MgZn (Pmma): calculated and measured properties

Band gap: lab: 0 eV (oP4 (AuCd type), a metal, no gap) | calculated: vdW-DF-cx 0.00 eV; revPBE 0.00 eV; PW91 0.00 eV; PBE 0.00 eV; PBEsol 0.00 eV; LAK 0.00 eV; BLYP 0.00 eV; r2SCAN 0.00 eV; RPBE 0.00 eV